Calculated properties

CoO6PdSr [P-31m], +1% uniaxial strain along [0001] / GGA-PBEsol / largest atomic spin magnetic moment: 1.132 μB / σ (uniaxial, tension positive): 0.822 GPa
MnPdPtO6 [P-31m] / revPBE0 (remark: not the ground state) / largest atomic spin magnetic moment: 3.192 μB
RbMgCrCl6 [P312] / GGA-PBEsol / largest atomic spin magnetic moment: 2.825 μB
Gd2Si2O7 (gadolinium pyrosilicate) [C2/m] / HSE / largest atomic spin magnetic moment: 6.871 μB
Na2AuCoO4 [Pm], +2% biaxial strain in the (100) plane / MS1 / largest atomic spin magnetic moment: 1.677 μB
K4NiP2 [R-3m] / r²SCAN (remark: not the ground state) / largest atomic spin magnetic moment: 1.012 μB
wolframite-type manganese molybdate [P2/c] / PBEsol+SOC (remark: not the ground state) / largest atomic spin magnetic moment: 4.264 μB / maximum on-site orbital magnetic moment (absolute value): 0.007 μB
trirutile copper(II) tantalate / GGA-PBEsol / largest atomic spin magnetic moment: 0.618 μB